## Mg2Y2ZnAu3 in No. 107
PET-MAD-S 1.6 (machine-learned potential) results
volume per atom: 20 Å³ per atom

## Ag2CoSnS4 in No. 121, biaxial ε_∥ = -1.6%, (100) plane
HISS results
volume per atom: 23 Å³ per atom

## Na2RuCl6 in R-3
rVV10 results
incompressibility: 20 GPa

## Pd5Pb in No. 155
PBEsol results
remark: without LO-TO splitting
highest phonon wavenumber at q = 0 (without LO–TO splitting): 197 1/cm

## CaMn2P2 in No. 164, ε_[0001] = -1.5%, uniaxial
r2SCAN results
total magnetic moment per atom: 1.2 μB/atom

## HgZn2In2O6 in No. 160
MACE-MPA-0 (machine-learned potential) results
remark: doubtful: the cell is unstable against strain in DFT
incompressibility: 121 GPa

## Y2CuGa in Fm-3m
LDA results
volume per atom: 20 Å³ per atom

## Cd6Se4TeS in Cm
PET-OMat-S (machine-learned potential) results
G_H: 14.88 GPa
Hill Young's modulus E_H: 40.11 GPa
Hill-averaged Poisson ratio: 0.347
longitudinal wave speed c_L in a polycrystal: 3.478 km s⁻¹
polycrystalline transverse sound velocity: 1.682 km s⁻¹
Debye temperature Θ_D from the average sound velocity: 180.6 K